Simulation summary

Formula  Symmetry  Method  Result
monoclinic C4H3NO4S4  P21/c, no. 14  r2SCAN + spin-orbit coupling  valence-band spin splitting 0.00 meV; spin-splitting coefficient α_VB 0.00 eV Å; conduction band spin-splitting energy 0.00 meV; CB spin-splitting coefficient α 0.00 eV Å
rhombohedral Ca2YPaO6  R3, no. 146  r2SCAN + spin-orbit coupling  valence-band spin splitting 19 meV; spin-splitting coefficient α_VB 0.26 eV Å; conduction band spin-splitting energy 25 meV; CB spin-splitting coefficient α 0.11 eV Å
monoclinic CaBi2O4  C2/m, no. 12  r2SCAN + spin-orbit coupling  valence-band spin splitting 0.00 meV; spin-splitting coefficient α_VB 0.00 eV Å; conduction band spin-splitting energy 0.00 meV; CB spin-splitting coefficient α 0.00 eV Å
trigonal K3YAs2O6  P-3m1, no. 164  r2SCAN + spin-orbit coupling  valence-band spin splitting 0.00 meV; spin-splitting coefficient α_VB 0.00 eV Å; conduction band spin-splitting energy 0.00 meV; CB spin-splitting coefficient α 0.00 eV Å
Zn(H2PO2)2  Pmma  r2SCAN + spin-orbit coupling  valence-band spin splitting 0.00 meV; spin-splitting coefficient α_VB 0.00 eV Å; conduction band spin-splitting energy 0.00 meV; CB spin-splitting coefficient α 0.00 eV Å
Ba5P8  C2/m  r2SCAN + spin-orbit coupling  valence-band spin splitting 0.00 meV; spin-splitting coefficient α_VB 0.00 eV Å; conduction band spin-splitting energy 0.00 meV; CB spin-splitting coefficient α 0.00 eV Å
RbInW2O8  P-3m1  r2SCAN + spin-orbit coupling  valence-band spin splitting 0.00 meV; spin-splitting coefficient α_VB 0.00 eV Å; conduction band spin-splitting energy 0.00 meV; CB spin-splitting coefficient α 0.00 eV Å
rhombohedral KCuF6  R-3m, no. 166  r2SCAN + spin-orbit coupling  valence-band spin splitting 0.00 meV; spin-splitting coefficient α_VB 0.00 eV Å; conduction band spin-splitting energy 0.00 meV; CB spin-splitting coefficient α 0.00 eV Å
forsterite (Mg2SiO4)  Pnma, no. 62  r2SCAN + spin-orbit coupling  valence-band spin splitting 0.00 meV; spin-splitting coefficient α_VB 0.00 eV Å; conduction band spin-splitting energy 0.00 meV; CB spin-splitting coefficient α 0.00 eV Å
cubic perovskite LiBaH3  -  r2SCAN + spin-orbit coupling  valence-band spin splitting 0.00 meV; spin-splitting coefficient α_VB 0.00 eV Å; conduction band spin-splitting energy 0.00 meV; CB spin-splitting coefficient α 0.00 eV Å
monoclinic FrAl2F7  P2/m, no. 10  r2SCAN + spin-orbit coupling  valence-band spin splitting 0.00 meV; spin-splitting coefficient α_VB 0.00 eV Å; conduction band spin-splitting energy 0.00 meV; CB spin-splitting coefficient α 0.00 eV Å
triclinic CsHS2O7  P-1, no. 2  r2SCAN + spin-orbit coupling  valence-band spin splitting 0.00 meV; spin-splitting coefficient α_VB 0.00 eV Å; conduction band spin-splitting energy 0.00 meV; CB spin-splitting coefficient α 0.00 eV Å
monoclinic Ba2BiTaO6  -  r2SCAN + spin-orbit coupling  valence-band spin splitting 0.00 meV; spin-splitting coefficient α_VB 0.00 eV Å; conduction band spin-splitting energy 0.00 meV; CB spin-splitting coefficient α 0.00 eV Å
rhombohedral Zn2Ti3O8  R-3m, no. 166  r2SCAN + spin-orbit coupling  valence-band spin splitting 0.00 meV; spin-splitting coefficient α_VB 0.00 eV Å; conduction band spin-splitting energy 0.00 meV; CB spin-splitting coefficient α 0.00 eV Å
monoclinic Pb3Se2I2  C2/m, no. 12  r2SCAN + spin-orbit coupling  valence-band spin splitting 0.00 meV; spin-splitting coefficient α_VB 0.00 eV Å; conduction band spin-splitting energy 0.00 meV; CB spin-splitting coefficient α 0.00 eV Å
monoclinic AsN4S4F5  P21/m, no. 11  r2SCAN + spin-orbit coupling  valence-band spin splitting 0.00 meV; spin-splitting coefficient α_VB 0.00 eV Å; conduction band spin-splitting energy 0.00 meV; CB spin-splitting coefficient α 0.00 eV Å
triclinic Cs2NaIF6  P-1, no. 2  r2SCAN + spin-orbit coupling  valence-band spin splitting 0.00 meV; spin-splitting coefficient α_VB 0.00 eV Å; conduction band spin-splitting energy 0.00 meV; CB spin-splitting coefficient α 0.00 eV Å
monoclinic Na7Y2(P3O10)(P2O7)2  P2/c, no. 13  r2SCAN + spin-orbit coupling  valence-band spin splitting 0.00 meV; spin-splitting coefficient α_VB 0.00 eV Å; conduction band spin-splitting energy 0.00 meV; CB spin-splitting coefficient α 0.00 eV Å
monoclinic Pb3(SeO3)2Cl2  C2/c, no. 15  r2SCAN + spin-orbit coupling  valence-band spin splitting 0.00 meV; spin-splitting coefficient α_VB 0.00 eV Å; conduction band spin-splitting energy 0.00 meV; CB spin-splitting coefficient α 0.00 eV Å
monoclinic (N2H6)(HPO3F)2  C2/c, no. 15  r2SCAN + spin-orbit coupling  valence-band spin splitting 0.00 meV; spin-splitting coefficient α_VB 0.00 eV Å; conduction band spin-splitting energy 0.00 meV; CB spin-splitting coefficient α 0.00 eV Å
chalcopyrite MgSiP2  I-42d  r2SCAN + spin-orbit coupling  valence-band spin splitting 0.00 meV; conduction band spin-splitting energy 0.00 meV
Ruddlesden–Popper Cs3Pb2Br7  -  r2SCAN + spin-orbit coupling  valence-band spin splitting 0.00 meV; spin-splitting coefficient α_VB 0.00 eV Å; conduction band spin-splitting energy 0.00 meV; CB spin-splitting coefficient α 0.00 eV Å
orthorhombic NaPbClF2  Cmcm, no. 63  r2SCAN + spin-orbit coupling  valence-band spin splitting 0.00 meV; spin-splitting coefficient α_VB 0.00 eV Å; conduction band spin-splitting energy 0.00 meV; CB spin-splitting coefficient α 0.00 eV Å
tetragonal V4Rh5Sb5  I-4, no. 82  r2SCAN + spin-orbit coupling  valence-band spin splitting 0.00 meV; spin-splitting coefficient α_VB 0.07 eV Å; conduction band spin-splitting energy 0.00 meV